Computed values

At the ωB97M-V//r²SCAN+rVV10 level, tricarbonyl(2,3-dimethylbutadiene)ruthenium adsorbed on SiOCH model surface of methylated a-SiO2 (2.8 Si-CH3/nm², 1.4 OH/nm²) (A = 1.45 nm² per cell) (remark: not checked against measurements; one patch of a glass that a learned potential made; the slab may have a lower form) shows a molecular adsorption energy (negative if bound) of -0.72 eV.

According to ωB97M-V//r²SCAN+rVV10, (2,4-dimethylpentadienyl)(ethylcyclopentadienyl)ruthenium adsorbed on a-HfO2 with a surface OH coverage of 6.7 per nm² (A = 1.19 nm² per cell) (remark: not checked against measurements; one patch of a glass that a learned potential made) has a molecular adsorption energy (negative if bound) of -1.55 eV.

According to HSE06-D3(BJ)//r²SCAN+rVV10, MoCl5 adsorbed on a full inhibitor layer of aniline (bound by aniline + OH* → C6H6N* + H2O; 4.5 per nm²), less one molecule per cell, on a-Al2O3 with a surface OH coverage of 7.2 per nm² (A = 1.11 nm² per cell) (remark: not checked against measurements; one patch of a glass that a learned potential made; the adsorbed precursor has a lower state, perhaps behind a barrier; the slab has a lower form) has a molecular adsorption energy (negative if bound) of -0.74 eV.

According to RPBE//r²SCAN+rVV10, MoCl5 adsorbed on TiN(111) slab with NH groups filling all the positions that would continue the N sublattice (A = 0.93 nm² per cell) (remark: not checked against measurements; crowded by its periodic images; the adsorbed molecule is an ion) has a molecular adsorption energy (negative if bound) of -0.94 eV.

According to rev-vdW-DF2//r²SCAN+rVV10, tetrakis(dimethylamido)hafnium adsorbed on a full inhibitor layer of hexamethyldisilazane (bound by SiMe3(NHSiMe3) → Si2C6H18N* + ½ H2; 2.0 per nm²) on bare W(110) surface (A = 1.48 nm² per cell) (remark: not checked against measurements) has a molecular adsorption energy (negative if bound) of -0.55 eV.

At the optB88-vdW//r²SCAN+rVV10 level, H2O adsorbed on a full inhibitor layer of bis(dimethylamino)dimethylsilane (bound by SiMe2(NMe2)2 + H* → SiC4H12N* + C2H7N; 2.0 per nm²) on β-Si3N4(0001) with 6.0 OH and 6.0 NH per nm² (1.50 nm² cell) (remark: r2SCAN+rVV10 missed its lab check on layers' densities and losses; the slab has a lower form) shows a molecular adsorption energy (negative if bound) of -0.40 eV.

At the rev-vdW-DF2//r²SCAN+rVV10 level, Hf(NO3)4 adsorbed on a full inhibitor layer of aniline (bound by aniline → C6H6N* + ½ H2; 5.4 per nm²) on bare Cu(111) (1.48 nm² cell) (remark: not checked against measurements) shows a molecular adsorption energy (negative if bound) of -0.46 eV.

At the rev-vdW-DF2//r²SCAN+rVV10 level, MoO2Cl2 adsorbed on a full inhibitor layer of (diethylamino)trimethylsilane (bound by SiMe3(NEt2) → C4H10N* + SiC3H9*; 1.3 per nm²), less one molecule per cell, on bare Mo(110) surface (A = 1.54 nm² per cell) (remark: not checked against measurements) shows a molecular adsorption energy (negative if bound) of -4.34 eV.

According to rev-vdW-DF2//r²SCAN+rVV10, tricarbonyl(trimethylenemethane)ruthenium adsorbed on a full inhibitor layer of methanesulfonic acid (bound by MeSO3H → CH3SO3* + ½ H2; 5.7 per nm²), less one molecule per cell, on bare Ru(0001) (1.57 nm² cell) (remark: not checked against measurements) has a molecular adsorption energy (negative if bound) of -0.55 eV.

According to optB88-vdW//r²SCAN+rVV10, bis(tert-butylimido)bis(dimethylamido)molybdenum adsorbed on a-Ta2O5 with a surface OH coverage of 4.7 per nm² (A = 1.27 nm² per cell) (remark: not checked against measurements; a lower, reacted state exists; crowded by its periodic images; one patch of a glass that a learned potential made; the slab has a lower form) has a molecular adsorption energy (negative if bound) of -2.09 eV.

According to optB88-vdW//r²SCAN+rVV10, MoCl5 adsorbed on a full inhibitor layer of aniline (bound by aniline → C6H6N* + H*; 2.7 per nm²) on bare NiSi(010) slab cut from the Pnma cell with b as its shortest edge (A = 1.13 nm² per cell) (remark: not checked against measurements; the slab has a lower form) has a molecular adsorption energy (negative if bound) of -2.31 eV.

At the HSE06-D3(BJ)//r²SCAN+rVV10 level, H2O adsorbed on a full inhibitor layer of acetylacetone (enol) (bound by Hacac + OH* → C5H7O2* + H2O; 2.8 per nm²) on native oxide of Co metal (wurtzite CoO(0001) model, 5.7 bridging OH groups per nm²) (A = 1.40 nm² per cell) (remark: r2SCAN+rVV10 missed its lab check on layers' densities and losses; includes a rearrangement of the surface) shows a molecular adsorption energy (negative if bound) of -0.92 eV.

According to optB88-vdW//r²SCAN+rVV10, HfCl4 adsorbed on a full inhibitor layer of (dimethylamino)trimethylsilane (bound by SiMe3(NMe2) + H* → SiC3H9* + C2H7N; 3.4 per nm²) on a-TiO2 with a surface OH coverage of 4.1 per nm² (A = 1.46 nm² per cell) (remark: not checked against measurements; it binds more strongly between the inhibitors; one patch of a glass that a learned potential made) has a molecular adsorption energy (negative if bound) of -0.60 eV.

According to optB88-vdW//r²SCAN+rVV10, (dimethylamino)trimethylsilane adsorbed on Si(100)-(2×1), with one NH2 and one H on each dimer, and every NH2 on the same side of the row (1.18 nm² cell) (remark: not checked against measurements) has a molecular adsorption energy (negative if bound) of -0.69 eV.

According to optB88-vdW//r²SCAN+rVV10, bis(ethylcyclopentadienyl)ruthenium adsorbed on a full inhibitor layer of ethanol (bound by EtOH → C2H5O* + ½ H2; 5.4 per nm²), less one molecule per cell, on bare Co(0001) surface (A = 1.47 nm² per cell) (remark: not checked against measurements; the reference layer relaxed to a lower form) has a molecular adsorption energy (negative if bound) of -0.77 eV.